Calculated properties

crystal; case; functional; remark; result
amorphous InGaZnO4 of low density (4.75 g/cm³); "O atom (bonded to 1 Ga and 2 Zn; 2.85 Å from the defect) at an O vacancy holding one H (charge -1; as H on metal; the missing O was bonded to 1 In, 1 Ga and 1 Zn; nearest metals Zn at 1.6 Å, Ga at 2.0 Å, In at 2.5 Å, Ga at 3.2 Å and Zn at 3.7 Å)"; r2SCAN meta-GGA; "such values missed their lab check; a learned potential made the glass; metals trap two of the electrons, and in HSE06 such forms are almost never as stable as charge +1"; "¹⁷O C_Q 4.21 MHz; ηQ 0.83"
amorphous In-Ga-Zn oxide (In:Ga:Zn = 3:1:2); "O atom (bonded to 2 In, 1 Ga and 1 Zn; 3.15 Å from the defect) at interstitial H (charge -1; as a hydroxyl; nearest metals Zn at 2.2 Å, In at 2.5 Å, In at 2.7 Å, Ga at 3.3 Å and Ga at 3.3 Å)"; HSE06 on r2SCAN geometries; "such values missed their lab check; a learned potential made the glass; the structure isn't a minimum in HSE06; it may ionize in a larger cell; metals trap two of the electrons, and in HSE06 such forms are almost never as stable as charge +1; includes a lasting rearrangement of the glass"; ¹⁷O C_Q -1.90 MHz
In-Ga-Zn oxide (amorphous, 2:2:1 metal atomic ratio); "O atom (bonded to 1 In and 2 Ga; to 2 In and 2 Ga without the defect; 3.44 Å from the defect) at interstitial H (charge -1; as a hydroxyl; nearest metals Ga at 2.3 Å, In at 2.7 Å, Ga at 2.9 Å, In at 2.9 Å and Ga at 2.9 Å)"; LAK on r2SCAN geometries; "such values missed their lab check; a learned potential made the glass; metals trap two of the electrons, and in HSE06 such forms are almost never as stable as charge +1"; ¹⁷O C_Q -3.47 MHz
amorphous In2O3; "O atom (bonded to 4 In; 3.32 Å from the defect) at an O vacancy holding one H (charge +1; as H on metal; the missing O was bonded to 3 In; nearest metals In at 1.9 Å, In at 2.3 Å, In at 2.4 Å, In at 3.4 Å and In at 4.0 Å)"; HSE06 on r2SCAN geometries; "such values missed their lab check; a learned potential made the glass"; ¹⁷O C_Q 2.92 MHz
In-Ga-Zn oxide (amorphous, 3:1:1 metal atomic ratio); O atom (bonded to 1 In, 1 Ga and 2 Zn at 1.93 to 2.20 Å), defect-free, melt-quenched sample 2; LAK on r2SCAN geometries; "such values missed their lab check; a learned potential made the glass"; ¹⁷O C_Q -1.18 MHz
In-Ga-Zn oxide (amorphous, 4:2:3 metal atomic ratio); O atom (bonded to 2 In, 1 Ga and 1 Zn at 1.90 to 2.37 Å), defect-free, melt-quenched sample 3; r2SCAN meta-GGA; "such values missed their lab check; a learned potential made the glass"; "¹⁷O C_Q 2.18 MHz; ηQ 0.68"
amorphous oxide of In and Zn in the atomic ratio 1:1; "O atom (bonded to 3 In and 1 Zn; 3.29 Å from the defect) at interstitial H (charge -1; as a hydroxyl; nearest metals Zn at 2.5 Å, Zn at 2.6 Å, Zn at 2.7 Å, In at 2.8 Å and Zn at 3.0 Å)"; HSE06 on r2SCAN geometries; "such values missed their lab check; a learned potential made the glass; it may ionize in a larger cell; metals trap two of the electrons, and in HSE06 such forms are almost never as stable as charge +1; includes a lasting rearrangement of the glass"; ¹⁷O C_Q -1.19 MHz
amorphous In-Zn oxide (In:Zn = 1:5); "O atom (bonded to 3 Zn; to 4 Zn without the defect; 2.60 Å from the defect) at interstitial H (charge +1; as a hydroxyl; nearest metals Zn at 2.3 Å, Zn at 2.4 Å, Zn at 2.4 Å, Zn at 2.5 Å and Zn at 2.9 Å)"; r2SCAN meta-GGA; "such values missed their lab check; a learned potential made the glass; includes a lasting rearrangement of the glass"; "¹⁷O C_Q -2.50 MHz; ηQ 0.59"
In-Ga-Zn oxide (amorphous, 2:1:1 metal atomic ratio); "O atom (bonded to 2 In and 2 Zn; 3.80 Å from the defect) at an O vacancy (charge +2; the missing O was bonded to 2 Ga and 1 Zn; nearest metals Zn at 2.0 Å, Ga at 2.2 Å, Ga at 2.3 Å, Ga at 2.5 Å and Ga at 3.3 Å)"; LAK on r2SCAN geometries; "such values missed their lab check; a learned potential made the glass"; ¹⁷O C_Q -0.80 MHz
In-Ga-Zn oxide (amorphous, 1:3:2 metal atomic ratio); O atom (bonded to 1 In, 1 Ga and 1 Zn at 1.87 to 2.05 Å), defect-free, melt-quenched sample 7; HSE06 on r2SCAN geometries; "such values missed their lab check; a learned potential made the glass"; ¹⁷O C_Q 3.73 MHz
In-Ga-Zn oxide (amorphous, 2:1:3 metal atomic ratio); "O atom (bonded to 2 In and 1 Ga; 3.19 Å from the defect) at interstitial H (charge +1; as a hydroxyl; nearest metals Zn at 2.3 Å, Zn at 2.4 Å, Ga at 2.5 Å, In at 2.9 Å and In at 2.9 Å)"; LAK on r2SCAN geometries; "such values missed their lab check; a learned potential made the glass"; ¹⁷O C_Q 3.72 MHz
amorphous oxide of Ga and Zn in the atomic ratio 1:5; O atom (bonded to 2 Ga and 2 Zn at 1.90 to 2.15 Å), defect-free, melt-quenched sample 1; r2SCAN with semicore states; "such values missed their lab check; a learned potential made the glass; the sign means little, as η is near 1"; ¹⁷O C_Q -2.76 MHz
glassy Ga2O3; "O atom (bonded to 3 Ga; 2.40 Å from the defect) (the higher in coupling of 2 such) at an O vacancy holding two H (charge 0; as two H on metals; the missing O was bonded to 4 Ga; nearest metals Ga at 1.8 Å, Ga at 2.1 Å, Ga at 2.2 Å, Ga at 2.3 Å and Ga at 3.2 Å)"; LAK on r2SCAN geometries; "such values missed their lab check; a learned potential made the glass"; ¹⁷O C_Q 5.38 MHz
amorphous oxide of In and Ga in the atomic ratio 1:1; "O atom (bonded to 1 In and 2 Ga; 1.95 Å from the defect) at interstitial H (charge +1; as a hydroxyl; nearest metals Ga at 2.4 Å, In at 2.7 Å, Ga at 3.0 Å, Ga at 3.0 Å and In at 3.1 Å)"; HSE06 on r2SCAN geometries; "such values missed their lab check; a learned potential made the glass"; ¹⁷O C_Q 4.78 MHz
amorphous oxide of In and Ga in the atomic ratio 3:1; "O atom (bonded to 3 In and 1 Ga; 3.23 Å from the defect) at interstitial H (charge -1; as a hydroxyl; nearest metals In at 2.6 Å, In at 2.6 Å, In at 2.7 Å, Ga at 2.8 Å and Ga at 2.9 Å)"; r2SCAN meta-GGA; "such values missed their lab check; a learned potential made the glass; it may ionize in a larger cell; metals trap two of the electrons, and in HSE06 such forms are almost never as stable as charge +1"; "¹⁷O C_Q 3.74 MHz; ηQ 0.74"
In-Ga-Zn oxide (amorphous, 5:1:6 metal atomic ratio); O atom (bonded to 1 In, 1 Ga and 2 Zn at 1.85 to 2.11 Å), defect-free, melt-quenched sample 4; HSE06 on r2SCAN geometries; "such values missed their lab check; a learned potential made the glass"; ¹⁷O C_Q 3.00 MHz
amorphous In-Ga-Zn oxide (In:Ga:Zn = 1:4:1); "O atom (bonded to 2 In and 1 Ga; to 2 In and 2 Ga without the defect; 2.75 Å from the defect) at interstitial H (charge -1; as H on metal; nearest metals Ga at 1.6 Å, Ga at 2.9 Å, Ga at 3.1 Å, In at 3.2 Å and In at 3.2 Å)"; HSE06 on r2SCAN geometries; "such values missed their lab check; a learned potential made the glass; usually not the lowest form at this charge; includes a lasting rearrangement of the glass"; ¹⁷O C_Q 6.06 MHz
amorphous oxide of In and Ga in the atomic ratio 1:5; "O atom (bonded to 1 In and 2 Ga; 2.64 Å from the defect) at an O vacancy holding one H (charge -1; as H on metal; the missing O was bonded to 3 Ga; nearest metals Ga at 2.1 Å, Ga at 2.2 Å, Ga at 2.3 Å, Ga at 3.1 Å and Ga at 3.7 Å)"; r2SCAN meta-GGA; "such values missed their lab check; a learned potential made the glass; metals trap two of the electrons, and in HSE06 such forms are almost never as stable as charge +1; includes a lasting rearrangement of the glass"; "¹⁷O C_Q 6.72 MHz; ηQ 0.49"
amorphous oxide of Ga and Zn in the atomic ratio 1:2; "O atom (bonded to 2 Ga and 2 Zn; 3.18 Å from the defect) at an O vacancy holding two H (charge +2; as one H on metal and a hydroxyl; the missing O was bonded to 2 Ga and 1 Zn; nearest metals Ga at 1.8 Å, Ga at 1.9 Å, Zn at 2.3 Å, Zn at 2.7 Å and Zn at 3.6 Å)"; LAK on r2SCAN geometries; "such values missed their lab check; a learned potential made the glass"; ¹⁷O C_Q -1.25 MHz
amorphous In-Ga-Zn oxide (In:Ga:Zn = 1:1:4); "O atom (bonded to 1 In and 3 Zn; 3.28 Å from the defect) at an O vacancy (charge 0; the missing O was bonded to 4 Zn; nearest metals Zn at 1.5 Å, Zn at 1.8 Å, Zn at 1.9 Å, Zn at 3.2 Å and Zn at 3.3 Å)"; r2SCAN meta-GGA; "such values missed their lab check; a learned potential made the glass"; "¹⁷O C_Q 2.10 MHz; ηQ 0.57"
amorphous oxide of Ga and Zn in the atomic ratio 1:1; "O atom (bonded to 3 Ga; 2.78 Å from the defect) at interstitial H (charge -1; as a hydroxyl; nearest metals Ga at 2.4 Å, Ga at 2.5 Å, Zn at 2.5 Å, Ga at 2.7 Å and Ga at 2.9 Å)"; r2SCAN meta-GGA; "such values missed their lab check; a learned potential made the glass; metals trap two of the electrons, and in HSE06 such forms are almost never as stable as charge +1; includes a lasting rearrangement of the glass"; "¹⁷O C_Q 5.29 MHz; ηQ 0.30"
In-Ga-Zn oxide (amorphous, 1:1:2 metal atomic ratio); "O atom (bonded to 2 In and 2 Zn; 3.44 Å from the defect) at interstitial H (charge -1; as H on metal; nearest metals Zn at 1.6 Å, Zn at 1.9 Å, Zn at 2.6 Å, Ga at 2.8 Å and Zn at 3.2 Å)"; LAK on r2SCAN geometries; "such values missed their lab check; a learned potential made the glass; usually not the lowest form at this charge; the sign means little, as η is near 1"; ¹⁷O C_Q 1.29 MHz
amorphous In-Ga-Zn oxide (In:Ga:Zn = 1:2:1); "O atom (bonded to 3 In and 1 Zn; 3.17 Å from the defect) at an O vacancy holding one H (charge -1; as H on metal; the missing O was bonded to 3 In and 1 Ga; nearest metals Ga at 2.3 Å, In at 2.3 Å, In at 2.4 Å, In at 2.5 Å and Zn at 3.1 Å)"; LAK on r2SCAN geometries; "such values missed their lab check; a learned potential made the glass; it may ionize in a larger cell; metals trap two of the electrons, and in HSE06 such forms are almost never as stable as charge +1; includes a lasting rearrangement of the glass; the sign means little, as η is near 1"; ¹⁷O C_Q -2.08 MHz
amorphous oxide of Ga and Zn in the atomic ratio 2:1; "O atom (bonded to 3 Ga; 2.58 Å from the defect) at an O vacancy holding two H (charge +2; as one H on metal and a hydroxyl; the missing O was bonded to 3 Ga; nearest metals Ga at 1.6 Å, Ga at 2.0 Å, Ga at 2.7 Å, Ga at 3.4 Å and Ga at 3.4 Å)"; HSE06 on r2SCAN geometries; "such values missed their lab check; a learned potential made the glass; includes a lasting rearrangement of the glass"; ¹⁷O C_Q 5.92 MHz